Calculated properties

[r2SCAN+U] braunite Mn7SiO12, at 600 K: frequency at which the normalised accumulated lattice thermal conductivity reaches 50% = 53 cm^-1, frequency at which the normalised accumulated lattice thermal conductivity reaches 90% = 213 cm^-1
[r2SCAN+rVV10] strontium calcium selenide Sr2CaSe3 (#164), at 600 K: frequency at which the normalised accumulated lattice thermal conductivity reaches 50% = 72 cm^-1, frequency at which the normalised accumulated lattice thermal conductivity reaches 90% = 124 cm^-1